DFT results

LAK on r²SCAN geometries predicts that an O atom (bonded to 1 In, 1 Ga and 1 Zn at 1.86 to 2.08 Å) in amorphous InGaZnO4 (cooled at 270 K/ps) (defect-free, quenched sample 5) (remark: such values missed their lab check; a learned potential made the glass) has an oxygen-17 quadrupolar coupling C_Q of 2.63 MHz.

r2SCAN predicts that an O atom (bonded to 3 In and 1 Zn; 3.20 Å from the defect) at interstitial H (charge -1; as a hydroxyl; nearest metals In at 2.6 Å, In at 2.7 Å, In at 3.0 Å, In at 3.0 Å and In at 3.1 Å) in non-crystalline In–Ga–Zn oxide with [In]:[Ga]:[Zn] = 3:1:2 (remark: such values missed their lab check; a learned potential made the glass; the structure isn't a minimum in HSE06; it may ionize in a larger cell; metals trap two of the electrons, and in HSE06 such forms are almost never as stable as charge +1; includes a lasting rearrangement of the glass) has an oxygen-17 quadrupolar coupling C_Q of 2.37 MHz and a η (EFG) of 0.40.

HSE06 on r²SCAN geometries predicts that an O atom (bonded to 3 In at 2.07 to 2.11 Å) in non-crystalline In–Ga–Zn oxide with [In]:[Ga]:[Zn] = 2:1:1 (quenched sample no. 3, free of defects) (remark: such values missed their lab check; a learned potential made the glass) has an oxygen-17 quadrupolar coupling C_Q of 4.01 MHz.

LAK on r²SCAN geometries predicts that an O atom (bonded to 3 In and 1 Ga at 1.85 to 2.34 Å) in amorphous In-Ga oxide (In:Ga = 3:1) (defect-free, quenched sample 3) (remark: such values missed their lab check; a learned potential made the glass) has an oxygen-17 quadrupolar coupling C_Q of 2.49 MHz.